{"compound": "HfGaS", "space_group": "No. 129", "system": "neutral missing Ga atom, calculated in a cell of 24 atoms", "method": "DFT (r2SCAN)", "density of states within about 0.4 eV of the Fermi level [states/eV per atom]": 0.290}
{"compound": "Zr2TiTe6", "space_group": "C2/m", "method": "HSE06+D3(BJ)", "density of states within about 0.2 eV of the Fermi level [states/eV per atom]": 0.194}
{"compound": "RhZn₂Ga", "space_group": "No. 123", "system": "neutral missing Ga atom, calculated in a cell of 32 atoms", "method": "DFT (r2SCAN)", "mean outward shift of the defect site's first shell of neighbours [Å]": -0.039, "largest shift of a host atom [Å]": 0.122}
{"compound": "SnTe", "space_group": "No. 62", "method": "hybrid DFT (HSE06)", "calculated widest gap near the Fermi level [eV]": 0.521, "calculated gap between filled and empty levels [eV]": 0.521, "experimental value": "SnTe (phase not stated): band gap 0.3 eV (4.2 K, direct, band order inverted at L)"}
{"compound": "KLi₂SbSe₄", "space_group": "No. 121", "system": "Br incorporated on the Se sublattice, substitution level 1/16", "method": "hybrid DFT (HSE06)", "remark": "doubtful", "calculated widest gap near the Fermi level [eV]": 0.768}
{"compound": "Zr₄Ta₂SiC₄", "space_group": "No. 12", "method": "DFT (r2SCAN)", "density [g/cm³]": 8.286, "mean distance to the nearest neighbour [Å]": 2.279, "lattice constant a [Å]": 5.862, "lattice constant b [Å]": 10.09, "lattice constant c [Å]": 5.858, "β of the conventional cell [°]": 111.7}
{"compound": "Fe₅Ga₃", "space_group": "No. 65", "method": "DFT (r2SCAN)", "formation energy [eV per atom]": -0.09}
{"compound": "Bi₅SbTe₈S", "space_group": "No. 8", "method": "r²SCAN+D3(BJ)", "density [g/cm³]": 7.268, "mean distance to the nearest neighbour [Å]": 3.005, "lattice constant a [Å]": 22.53, "lattice constant b [Å]": 4.331, "lattice constant c [Å]": 10.69, "β of the conventional cell [°]": 103.4}
{"compound": "Co₂NiAl₅ (100)", "space_group": "No. 107", "system": "4.0 Å thick film", "method": "r²SCAN+rVV10", "work function [eV]": 4.61}
{"compound": "1T-TiTe₂", "space_group": "No. 164", "system": "Au incorporated on the Ti sublattice, substitution level 1/9", "method": "vdW-DF-cx", "remark": "doubtful: it includes the strain energy of another functional's geometry", "substitution energy [eV]": 3.05}
{"compound": "rocksalt CaO", "space_group": "No. 225", "system": "Ag incorporated on the Ca sublattice, substitution level 1/27", "method": "DFT-PBEsol", "substitution energy [eV]": 6.34}
{"compound": "MnFe₂Al", "space_group": "No. 225", "system": "Ag incorporated on the Al sublattice, substitution level 1/8", "method": "PBEsol+DMFT", "remark": "not the ground state", "largest lasting moment of a d shell in the paramagnet [μB]": 2.935, "largest instantaneous moment of a d shell [μB]": 3.251}
{"compound": "Cd2HgO3", "space_group": "R-3m", "system": "(10-10) surface, 3.9 Å film", "method": "SevenNet-l3i5 (machine-learned potential)", "surface energy [J/m²]": 0.79}
{"compound": "A15 Nb₃Ge", "space_group": "No. 223", "system": "Ta incorporated on the Nb sublattice, substitution level 1/24", "method": "DFT (r2SCAN)", "lattice constant a [Å]": 5.147, "change in volume per atom [%]": 0.020}
{"compound": "ZnCr2GeO6", "space_group": "R3", "method": "PBEsol+DMFT", "largest lasting moment of a d shell in the paramagnet [μB]": 2.940, "largest instantaneous moment of a d shell [μB]": 3.070}
{"compound": "Sc₄AgZn", "space_group": "No. 123", "method": "DFT-PBEsol", "lowest optical phonon at the zone centre (negative if imaginary) [cm⁻¹]": 77.63}
{"compound": "Rb2TeBr6", "space_group": "I4/m", "system": "(101) surface, 18.6 Å film", "method": "DFT-PBEsol", "surface energy [J/m²]": 0.06}
{"compound": "CaAg₄P₂", "space_group": "No. 65", "system": "neutral missing Ag atom (12-fold site), pure-element reservoirs, 35-atom supercell", "method": "SevenNet-l3i5 (machine-learned potential)", "formation energy [eV]": 0.16}
{"compound": "Mn₂HfWO₈ (010)", "space_group": "No. 65", "system": "3.5 Å thick film", "method": "hybrid DFT (HSE06)", "remark": "not the ground state", "electron affinity [eV]": 5.37}
{"compound": "NiCN₂", "space_group": "No. 63", "system": "O incorporated on the N sublattice, substitution level 1/16", "method": "HSE12s", "remark": "doubtful: the run may have ended in a false, metastable or unconverged electronic or spin state", "calculated widest gap near the Fermi level [eV]": 3.808, "calculated gap between filled and empty levels [eV]": 0.000, "net spin moment of the cell [μB]": 0.000}
{"compound": "Mg₃Zn₄S₇", "space_group": "No. 8", "system": "neutral missing Zn atom (site 3 of 4), calculated in a cell of 42 atoms", "method": "mBEEF", "net spin moment of the cell [μB]": 2, "largest spin moment on one atom [μB]": 0.246}
{"compound": "SrMg6Sn2", "space_group": "P4/mmm", "method": "DFT-PBEsol", "remark": "doubtful", "density of states within about 0.4 eV of the Fermi level [states/eV per atom]": 0.378}
{"compound": "MgAl₂Se₄", "space_group": "No. 111", "system": "P incorporated on the Se sublattice, substitution level 1/16", "method": "DFT-PBEsol", "calculated gap between filled and empty levels [eV]": 0.467}
{"compound": "Nb₄GaTe₆Se₂", "space_group": "No. 44", "system": "neutral missing Se atom, pure-element reservoirs, 26-atom supercell", "method": "r²SCAN+SOC", "remark": "doubtful: it includes the strain energy of another functional's geometry", "formation energy [eV]": 3.77}
{"compound": "Pb₂Sn₂TeS₃", "space_group": "No. 123", "method": "MS1", "formation energy [eV per atom]": -0.29}
{"compound": "chalcopyrite ZnSnSb₂", "system": "Mg incorporated on the Zn sublattice, substitution level 1/10", "method": "TPSSh", "calculated widest gap near the Fermi level [eV]": 0.519, "calculated gap between filled and empty levels [eV]": 0.519, "experimental value": "undoped ZnSnSb2 (chalcopyrite, I-42d): band gap 0.4 eV (298 K)"}
{"compound": "Sc₄Au₃Cu", "space_group": "No. 123", "method": "N12", "density of states within about 0.4 eV of the Fermi level [states/eV per atom]": 0.920}
{"compound": "FeRh₂Co", "space_group": "No. 119", "system": "neutral missing Co atom, pure-element reservoirs, 32-atom supercell", "method": "MACE-MPA-0 (machine-learned potential)", "formation energy [eV]": 1.54}
{"compound": "FePd₃Cu", "space_group": "No. 63", "method": "MS-B86bl", "density of states within about 0.2 eV of the Fermi level [states/eV per atom]": 0.516, "spin polarisation near the Fermi level [%]": -39.90, "largest spin moment on one atom [μB]": 3.377}
{"compound": "Ti₂TaMoPt₄Al₈", "space_group": "No. 42", "method": "vdW-DF3-opt1", "remark": "doubtful: it includes the strain energy of another functional's geometry", "energy of mixing from TiMoPt2Al4 and TiTaPt2Al4 in the Pmm2 structure [meV/atom]": 0.126}
{"compound": "hexagonal YGaO₃", "space_group": "No. 185", "system": "Se incorporated on the Ga sublattice, substitution level 1/6", "method": "DSH", "remark": "doubtful: differences from other cells or methods may come from unequal k-meshes, smearings or other settings", "largest spin moment on one atom [μB]": 0.245}
{"compound": "BaGa₂Si₂ (100)", "space_group": "No. 63", "system": "4.3 Å thick film", "method": "DFT-PBEsol", "remark": "doubtful", "density of states within about 0.2 eV of the Fermi level [states/eV per atom]": 0.616}